{"compound": "Rh2BaGeAs", "space_group": "No. 107", "system": "+1.5% (001) biaxial strain", "method": "r²SCAN+SOC", "mean density of states in a window of roughly ±0.2 eV centred on EF [states/eV per atom]": 0.481, "E(ε) − E(0) [meV per atom]": 4.845, "average in-plane normal stress (+ tensile, − compressive) [GPa]": 2.164}